Simulation summary

| compound | functional | remark | result |
|---|---|---|---|
| Pm-3m SrTiO3(100) with a P4/nmm NaMgAs(001) overlayer | r²SCAN+rVV10 | - | ideal work of separation (W_sep) 0.788 J m⁻²; minimum interfacial distance 2.33 Å; interfacial dipole energy -0.802 eV |
| Fm-3m Rb2S(111) with a R-3m HgIn(01-12) overlayer, lattice match 2 | r²SCAN+rVV10 | this method failed a lab check: work of separation | ideal work of separation (W_sep) 0.464 J m⁻² |
| P-3m1 ThCu2P2(0001) with a P-421m BaTe3(100) overlayer | r²SCAN+rVV10 | - | ideal work of separation (W_sep) 0.462 J m⁻²; minimum interfacial distance 2.57 Å; interfacial dipole energy -0.0312 eV |
| F-43m CdS(110) with a C2/c Cu6Sn5(100) overlayer | r²SCAN+rVV10 | this method failed a lab check: work of separation | ideal work of separation (W_sep) 0.932 J m⁻² |
| Fddd TiSi2(010) on Imm2 Cu2SnTe3(101), fit 2 | r²SCAN+rVV10 | - | ideal work of separation (W_sep) 1.41 J m⁻²; minimum interfacial distance 2.30 Å; contact potential 0.0965 eV |
| film of V(110) on TiC(001) (rock salt structure) | r²SCAN+rVV10 | - | separation work 4.43 J m⁻²; W_adh (upper limit 2 × metal surface energy) 4.43 J m⁻²; Young's contact angle 59.0 degrees; equilibrium interface separation d_eq 1.75 Å |
| I4/mmm BaO2(110) with a F-43m ZnTe(110) overlayer, lattice match 2 | r²SCAN+rVV10 | - | ideal work of separation (W_sep) 0.236 J m⁻²; minimum interfacial distance 3.56 Å; interfacial dipole energy 0.466 eV |
| I-42d CuInS2(101) with a Pbca PdSe2(001) overlayer | r²SCAN+rVV10 | - | ideal work of separation (W_sep) 0.332 J m⁻²; minimum interfacial distance 2.40 Å; interfacial dipole energy -0.160 eV |
| Pm-3m CsCl(110) with a Fm-3m Ni(110) overlayer, lattice match 2 | r²SCAN+rVV10 | this method failed a lab check: work of separation | ideal work of separation (W_sep) 0.621 J m⁻² |
| Pnma K2SO4(001) with a P63/mmc Ti2AlN(0001) overlayer, lattice match 2 | r²SCAN+rVV10 | this method failed a lab check: work of separation | ideal work of separation (W_sep) 0.391 J m⁻² |
| I-42m Cu2CdGeSe4(001) on I4mm BaSrTi2O6(110) [perovskite (100)] | r²SCAN+rVV10 | - | ideal work of separation (W_sep) 0.856 J m⁻²; minimum interfacial distance 1.92 Å; interfacial dipole energy -0.198 eV |
| P42/mnm MgF2(110) with a Pmc21 AlGaN2(010) [wurtzite (10-10)] overlayer | r²SCAN+rVV10 | - | ideal work of separation (W_sep) 1.05 J m⁻²; minimum interfacial distance 1.93 Å; interfacial dipole energy -0.206 eV |
| R-3m Sr2NBr(0001) with a Pmc21 AlInN2(110) [wurtzite (10-10)] overlayer | r²SCAN+rVV10 | - | ideal work of separation (W_sep) 0.322 J m⁻²; minimum interfacial distance 2.90 Å; interfacial dipole energy 0.527 eV |
| Au(001) on WO3(−101) (monoclinic tungsten trioxide structure) | r²SCAN+rVV10 | this method failed a lab check: a work of adhesion's change between two substrates | separation work 0.470 J m⁻²; W_adh (upper limit 2 × metal surface energy) 0.472 J m⁻²; Young's contact angle 131 degrees |
| Fd-3m Si(110) with a Fm-3m Rb2S(111) overlayer, lattice match 2 | r²SCAN+rVV10 | - | ideal work of separation (W_sep) 0.277 J m⁻²; minimum interfacial distance 3.48 Å; interfacial dipole energy -2.09 eV |
| I41/amd YSi2(001) on P-3m1 CaMg2Bi2(0001) | r²SCAN+rVV10 | this method failed a lab check: work of separation | ideal work of separation (W_sep) 0.839 J m⁻² |
| Cmcm BaPdS2(110) with a F-43m InAs(110) overlayer | r²SCAN+rVV10 | - | ideal work of separation (W_sep) 0.524 J m⁻²; minimum interfacial distance 2.70 Å; interfacial dipole energy 1.49 eV |
| R-3m MoB2(10-14) on Fm-3m TaN(100) | r²SCAN+rVV10 | - | ideal work of separation (W_sep) 3.24 J m⁻²; minimum interfacial distance 2.22 Å; contact potential 1.65 eV |
| P41212 TeO2(110) with a P63/mcm Ti5Si3(0001) overlayer | r²SCAN+rVV10 | this method failed a lab check: work of separation | ideal work of separation (W_sep) 5.28 J m⁻² |
| R-3m Bi(01-12) with a P63/mmc Hf(0001) overlayer | r²SCAN+rVV10 | - | ideal work of separation (W_sep) 2.50 J m⁻²; minimum interfacial distance 3.03 Å; contact potential 0.578 eV |
| Fm-3m HfO2(111) with an Ibam SiS2(100) overlayer | r²SCAN+rVV10 | - | ideal work of separation (W_sep) 0.166 J m⁻²; minimum interfacial distance 3.18 Å; interfacial dipole energy -0.170 eV |
| Pm-3m NbRh3(100) on Fm-3m Cu(100) | r²SCAN+rVV10 | - | ideal work of separation (W_sep) 3.79 J m⁻²; minimum interfacial distance 2.43 Å; contact potential 0.139 eV |
| F-43m CdS(110) with a R-3m KBiS2(10-14) overlayer | r²SCAN+rVV10 | - | ideal work of separation (W_sep) 0.524 J m⁻²; minimum interfacial distance 2.66 Å; interfacial dipole energy -1.76 eV |
| Cmce LaOS(110) with an Im-3m Nb(110) overlayer | r²SCAN+rVV10 | this method failed a lab check: work of separation | ideal work of separation (W_sep) 2.21 J m⁻² |